Within r2SCAN+rVV10, tetrakis(dimethylamido)hafnium adsorbed on a full inhibitor layer of butanethiol (bound by BuSH → C4H9S* + ½ H2; 6.1 per nm²), less one molecule per cell, on Cu (111), bare (1.48 nm² cell) is found to have a nearest-neighbor distance from the molecule's C to inhibitor H of 2.66 angstrom, a z(Hf, precursor) − z(top heavy atom, undisturbed layer) of 2.7 angstrom and a net Bader charge on the adsorbed molecule of 0.01 e.
Bis(cyclopentadienyl)dihydridomolybdenum adsorbed on a full inhibitor layer of (dimethylamino)trimethylsilane (bound by SiMe3(NMe2) + H* → SiC3H9* + C2H7N; 2.8 per nm²), less one molecule per cell, on amorphous SiO2 with 4.1 OH per nm² (1.45 nm² cell) was studied in r2SCAN+rVV10 (remark: one patch of a glass that a learned potential made; the slab has a lower form), where its nearest-neighbor distance from the molecule's C to inhibitor H equals 2.64 angstrom, its z(Mo, precursor) − z(top heavy atom, undisturbed layer) equals 1.5 angstrom and its net Bader charge on the adsorbed molecule equals 0.00 e.